Relaxed structures from a DFT study of atomic C adsorbed on Ir(111) precovered with 5.8 O per nm²

They can include metastable forms and reference structures, such as a clean host or a free molecule. Learned potentials proposed many of the starting structures, and made any amorphous part.

A slab (CIr96O6), relaxed in rev-vdW-DF2 with the first 64 atoms held:
103
Lattice="10.9144 0 0 -5.4572 9.4522 0 0 0 25" pbc="T T F"
Ir 1.364 0.788 6
Ir 4.093 0.788 6
Ir 6.822 0.788 6
Ir 9.55 0.788 6
Ir 0 3.151 6
Ir 2.729 3.151 6
Ir 5.457 3.151 6
Ir 8.186 3.151 6
Ir -1.364 5.514 6
Ir 1.364 5.514 6
Ir 4.093 5.514 6
Ir 6.822 5.514 6
Ir -2.729 7.877 6
Ir 0 7.877 6
Ir 2.729 7.877 6
Ir 5.457 7.877 6
Ir 0 0 8.228
Ir 2.729 0 8.228
Ir 5.457 0 8.228
Ir 8.186 0 8.228
Ir -1.364 2.363 8.228
Ir 1.364 2.363 8.228
Ir 4.093 2.363 8.228
Ir 6.822 2.363 8.228
Ir -2.729 4.726 8.228
Ir 0 4.726 8.228
Ir 2.729 4.726 8.228
Ir 5.457 4.726 8.228
Ir -4.093 7.089 8.228
Ir -1.364 7.089 8.228
Ir 1.364 7.089 8.228
Ir 4.093 7.089 8.228
Ir 0 1.575 10.456
Ir 2.729 1.575 10.456
Ir 5.457 1.575 10.456
Ir 8.186 1.575 10.456
Ir -1.364 3.938 10.456
Ir 1.364 3.938 10.456
Ir 4.093 3.938 10.456
Ir 6.822 3.938 10.456
Ir -2.729 6.301 10.456
Ir 0 6.301 10.456
Ir 2.729 6.301 10.456
Ir 5.457 6.301 10.456
Ir -4.093 8.665 10.456
Ir -1.364 8.665 10.456
Ir 1.364 8.665 10.456
Ir 4.093 8.665 10.456
Ir 1.364 0.788 12.684
Ir 4.093 0.788 12.684
Ir 6.822 0.788 12.684
Ir 9.55 0.788 12.684
Ir 0 3.151 12.684
Ir 2.729 3.151 12.684
Ir 5.457 3.151 12.684
Ir 8.186 3.151 12.684
Ir -1.364 5.514 12.684
Ir 1.364 5.514 12.684
Ir 4.093 5.514 12.684
Ir 6.822 5.514 12.684
Ir -2.729 7.877 12.684
Ir 0 7.877 12.684
Ir 2.729 7.877 12.684
Ir 5.457 7.877 12.684
Ir 0.004 0.017 14.901
Ir 9.554 2.343 14.918
Ir 1.378 2.362 14.873
Ir 4.108 2.358 14.936
Ir 6.829 2.365 14.871
Ir -2.717 4.714 14.929
Ir -0.005 4.732 14.878
Ir 2.729 4.702 14.921
Ir 5.464 4.739 14.906
Ir -4.091 7.09 14.936
Ir -1.364 7.083 14.855
Ir 1.371 7.089 14.917
Ir 4.095 7.081 14.867
Ir -2.733 9.43 14.909
Ir 0.004 9.45 14.914
Ir 2.749 9.44 14.895
Ir 8.213 1.531 17.13
Ir 2.767 1.56 17.133
Ir -1.395 3.893 17.106
Ir 1.346 3.944 17.132
Ir 6.88 3.932 17.15
Ir -2.76 6.227 17.139
Ir 0.068 6.278 17.121
Ir 2.682 6.295 17.128
Ir 1.44 8.623 17.106
Ir -1.355 8.679 17.121
Ir 4.096 8.653 17.126
Ir 5.439 1.511 17.209
Ir -0.041 1.577 17.213
Ir 4.014 3.874 17.192
Ir 5.479 6.289 17.204
Ir -4.083 8.651 17.173
C -1.348 7.065 18.189
O 1.432 0.816 18.443
O 5.523 3.169 18.424
O 4.021 5.505 18.428
O 6.886 0.723 18.451
O -0.017 3.22 18.466
O 5.416 7.902 18.465

A slab (CIr96O6), relaxed in rev-vdW-DF2 with the first 64 atoms held:
103
Lattice="10.9144 0 0 -5.4572 9.4522 0 0 0 25" pbc="T T F"
Ir 1.364 0.788 6
Ir 4.093 0.788 6
Ir 6.822 0.788 6
Ir 9.55 0.788 6
Ir 0 3.151 6
Ir 2.729 3.151 6
Ir 5.457 3.151 6
Ir 8.186 3.151 6
Ir -1.364 5.514 6
Ir 1.364 5.514 6
Ir 4.093 5.514 6
Ir 6.822 5.514 6
Ir -2.729 7.877 6
Ir 0 7.877 6
Ir 2.729 7.877 6
Ir 5.457 7.877 6
Ir 0 0 8.228
Ir 2.729 0 8.228
Ir 5.457 0 8.228
Ir 8.186 0 8.228
Ir -1.364 2.363 8.228
Ir 1.364 2.363 8.228
Ir 4.093 2.363 8.228
Ir 6.822 2.363 8.228
Ir -2.729 4.726 8.228
Ir 0 4.726 8.228
Ir 2.729 4.726 8.228
Ir 5.457 4.726 8.228
Ir -4.093 7.089 8.228
Ir -1.364 7.089 8.228
Ir 1.364 7.089 8.228
Ir 4.093 7.089 8.228
Ir 0 1.575 10.456
Ir 2.729 1.575 10.456
Ir 5.457 1.575 10.456
Ir 8.186 1.575 10.456
Ir -1.364 3.938 10.456
Ir 1.364 3.938 10.456
Ir 4.093 3.938 10.456
Ir 6.822 3.938 10.456
Ir -2.729 6.301 10.456
Ir 0 6.301 10.456
Ir 2.729 6.301 10.456
Ir 5.457 6.301 10.456
Ir -4.093 8.665 10.456
Ir -1.364 8.665 10.456
Ir 1.364 8.665 10.456
Ir 4.093 8.665 10.456
Ir 1.364 0.788 12.684
Ir 4.093 0.788 12.684
Ir 6.822 0.788 12.684
Ir 9.55 0.788 12.684
Ir 0 3.151 12.684
Ir 2.729 3.151 12.684
Ir 5.457 3.151 12.684
Ir 8.186 3.151 12.684
Ir -1.364 5.514 12.684
Ir 1.364 5.514 12.684
Ir 4.093 5.514 12.684
Ir 6.822 5.514 12.684
Ir -2.729 7.877 12.684
Ir 0 7.877 12.684
Ir 2.729 7.877 12.684
Ir 5.457 7.877 12.684
Ir 0.003 0.021 14.893
Ir 5.46 0.003 14.919
Ir 1.374 2.358 14.868
Ir 4.113 2.367 14.931
Ir 6.823 2.369 14.865
Ir 9.532 2.352 14.89
Ir -2.715 4.718 14.925
Ir 0.014 4.724 14.909
Ir 2.728 4.705 14.935
Ir 5.446 4.739 14.932
Ir -1.36 7.087 14.857
Ir 1.368 7.095 14.924
Ir 4.091 7.086 14.867
Ir 6.822 7.078 14.914
Ir -2.732 9.446 14.921
Ir 2.748 9.442 14.889
Ir 2.703 1.491 17.15
Ir 8.207 1.537 17.12
Ir -0.034 1.578 17.114
Ir -1.404 3.882 17.104
Ir 6.906 3.948 17.146
Ir -2.756 6.247 17.123
Ir 0.073 6.288 17.125
Ir 2.689 6.357 17.147
Ir 1.439 8.64 17.104
Ir -4.1 8.722 17.102
Ir -1.38 8.715 17.119
Ir 4.129 8.69 17.12
Ir 5.475 1.521 17.214
Ir 1.328 3.947 17.213
Ir 4.105 3.932 17.234
Ir 5.501 6.333 17.21
C -1.354 7.085 18.171
O 2.695 3.022 18.44
O 5.589 3.165 18.445
O 4.03 5.604 18.442
O 6.909 0.718 18.466
O -0.087 3.113 18.466
O 5.489 7.973 18.465

A slab (CIr96O6), relaxed in rev-vdW-DF2 with the first 64 atoms held:
103
Lattice="10.9144 0 0 -5.4572 9.4522 0 0 0 25" pbc="T T F"
Ir 1.364 0.788 6
Ir 4.093 0.788 6
Ir 6.822 0.788 6
Ir 9.55 0.788 6
Ir 0 3.151 6
Ir 2.729 3.151 6
Ir 5.457 3.151 6
Ir 8.186 3.151 6
Ir -1.364 5.514 6
Ir 1.364 5.514 6
Ir 4.093 5.514 6
Ir 6.822 5.514 6
Ir -2.729 7.877 6
Ir 0 7.877 6
Ir 2.729 7.877 6
Ir 5.457 7.877 6
Ir 0 0 8.228
Ir 2.729 0 8.228
Ir 5.457 0 8.228
Ir 8.186 0 8.228
Ir -1.364 2.363 8.228
Ir 1.364 2.363 8.228
Ir 4.093 2.363 8.228
Ir 6.822 2.363 8.228
Ir -2.729 4.726 8.228
Ir 0 4.726 8.228
Ir 2.729 4.726 8.228
Ir 5.457 4.726 8.228
Ir -4.093 7.089 8.228
Ir -1.364 7.089 8.228
Ir 1.364 7.089 8.228
Ir 4.093 7.089 8.228
Ir 0 1.575 10.456
Ir 2.729 1.575 10.456
Ir 5.457 1.575 10.456
Ir 8.186 1.575 10.456
Ir -1.364 3.938 10.456
Ir 1.364 3.938 10.456
Ir 4.093 3.938 10.456
Ir 6.822 3.938 10.456
Ir -2.729 6.301 10.456
Ir 0 6.301 10.456
Ir 2.729 6.301 10.456
Ir 5.457 6.301 10.456
Ir -4.093 8.665 10.456
Ir -1.364 8.665 10.456
Ir 1.364 8.665 10.456
Ir 4.093 8.665 10.456
Ir 1.364 0.788 12.684
Ir 4.093 0.788 12.684
Ir 6.822 0.788 12.684
Ir 9.55 0.788 12.684
Ir 0 3.151 12.684
Ir 2.729 3.151 12.684
Ir 5.457 3.151 12.684
Ir 8.186 3.151 12.684
Ir -1.364 5.514 12.684
Ir 1.364 5.514 12.684
Ir 4.093 5.514 12.684
Ir 6.822 5.514 12.684
Ir -2.729 7.877 12.684
Ir 0 7.877 12.684
Ir 2.729 7.877 12.684
Ir 5.457 7.877 12.684
Ir 6.829 2.346 14.882
Ir -1.347 2.352 14.934
Ir 1.371 2.363 14.866
Ir 4.085 2.363 14.922
Ir -2.722 4.718 14.943
Ir 0.002 4.729 14.871
Ir 2.733 4.704 14.919
Ir 5.466 4.723 14.874
Ir -4.084 7.08 14.942
Ir -1.357 7.087 14.871
Ir 1.379 7.075 14.928
Ir 4.09 7.091 14.88
Ir -2.718 9.444 14.868
Ir 0.005 9.449 14.93
Ir 2.732 9.445 14.857
Ir -5.446 9.451 14.931
Ir 5.419 1.542 17.102
Ir 2.745 1.565 17.132
Ir 8.175 1.586 17.122
Ir 1.376 3.935 17.139
Ir 6.828 3.895 17.138
Ir 0.045 6.3 17.147
Ir 2.697 6.252 17.104
Ir 5.439 6.295 17.137
Ir 1.29 8.599 17.135
Ir 4.119 8.617 17.123
Ir -1.327 8.683 17.147
Ir 0.002 1.551 17.175
Ir -1.41 3.887 17.21
Ir 4.03 3.88 17.218
Ir -2.797 6.236 17.201
Ir -4.137 8.616 17.205
C 2.718 9.423 18.187
O 1.419 0.791 18.444
O 5.496 3.092 18.449
O 0.047 3.167 18.446
O -1.31 5.538 18.428
O 4.079 5.545 18.45
O -2.661 7.883 18.424

A slab (CIr96O6), relaxed in rev-vdW-DF2 with the first 64 atoms held:
103
Lattice="10.9144 0 0 -5.4572 9.4522 0 0 0 25" pbc="T T F"
Ir 1.364 0.788 6
Ir 4.093 0.788 6
Ir 6.822 0.788 6
Ir 9.55 0.788 6
Ir 0 3.151 6
Ir 2.729 3.151 6
Ir 5.457 3.151 6
Ir 8.186 3.151 6
Ir -1.364 5.514 6
Ir 1.364 5.514 6
Ir 4.093 5.514 6
Ir 6.822 5.514 6
Ir -2.729 7.877 6
Ir 0 7.877 6
Ir 2.729 7.877 6
Ir 5.457 7.877 6
Ir 0 0 8.228
Ir 2.729 0 8.228
Ir 5.457 0 8.228
Ir 8.186 0 8.228
Ir -1.364 2.363 8.228
Ir 1.364 2.363 8.228
Ir 4.093 2.363 8.228
Ir 6.822 2.363 8.228
Ir -2.729 4.726 8.228
Ir 0 4.726 8.228
Ir 2.729 4.726 8.228
Ir 5.457 4.726 8.228
Ir -4.093 7.089 8.228
Ir -1.364 7.089 8.228
Ir 1.364 7.089 8.228
Ir 4.093 7.089 8.228
Ir 0 1.575 10.456
Ir 2.729 1.575 10.456
Ir 5.457 1.575 10.456
Ir 8.186 1.575 10.456
Ir -1.364 3.938 10.456
Ir 1.364 3.938 10.456
Ir 4.093 3.938 10.456
Ir 6.822 3.938 10.456
Ir -2.729 6.301 10.456
Ir 0 6.301 10.456
Ir 2.729 6.301 10.456
Ir 5.457 6.301 10.456
Ir -4.093 8.665 10.456
Ir -1.364 8.665 10.456
Ir 1.364 8.665 10.456
Ir 4.093 8.665 10.456
Ir 1.364 0.788 12.684
Ir 4.093 0.788 12.684
Ir 6.822 0.788 12.684
Ir 9.55 0.788 12.684
Ir 0 3.151 12.684
Ir 2.729 3.151 12.684
Ir 5.457 3.151 12.684
Ir 8.186 3.151 12.684
Ir -1.364 5.514 12.684
Ir 1.364 5.514 12.684
Ir 4.093 5.514 12.684
Ir 6.822 5.514 12.684
Ir -2.729 7.877 12.684
Ir 0 7.877 12.684
Ir 2.729 7.877 12.684
Ir 5.457 7.877 12.684
Ir 10.905 0.008 14.93
Ir -1.35 2.357 14.9
Ir 1.373 2.368 14.867
Ir 4.084 2.366 14.915
Ir 6.821 2.367 14.87
Ir -2.718 4.717 14.922
Ir -0.005 4.736 14.879
Ir 2.737 4.724 14.949
Ir 5.462 4.743 14.906
Ir -4.094 7.093 14.941
Ir -1.367 7.084 14.852
Ir 1.366 7.075 14.906
Ir 4.095 7.085 14.87
Ir -2.732 9.429 14.91
Ir 0.015 9.439 14.917
Ir 2.742 9.445 14.9
Ir 5.483 1.534 17.105
Ir 2.752 1.57 17.115
Ir 8.185 1.573 17.073
Ir -1.394 3.909 17.116
Ir 6.875 3.913 17.139
Ir 1.342 3.958 17.134
Ir -2.768 6.238 17.131
Ir 0.026 6.276 17.115
Ir -1.335 8.71 17.121
Ir 1.374 8.709 17.099
Ir -0.037 1.589 17.207
Ir 4.035 3.846 17.192
Ir 2.65 6.275 17.222
Ir 5.489 6.286 17.204
Ir -4.071 8.666 17.157
Ir 4.064 8.718 17.208
C -1.364 7.08 18.188
O 1.438 0.823 18.445
O 5.524 3.082 18.432
O 4.09 5.459 18.428
O -0.019 3.225 18.467
O 2.641 7.914 18.469
O 5.479 7.892 18.458
